Simulation summary

## amorphous Ga-Zn oxide (Ga:Zn = 2:1), O atom (neighbours Ga at 1.84 Å (which has 4 O), Ga at 1.87 Å (4 O), Ga at 1.95 Å (5 O)), defect-free, quenched sample 4, 1 eV broadening, energy scale calibrated to ZnO's measured peak
r2SCAN with a full core hole results
remark: not checked against measurements; a learned potential made the glass
oxygen K-edge photoabsorption cross section at peak 1 of 2: 1.18 Mb
O K-edge XAS peak cross-section (peak 2 of 2): 1.00 Mb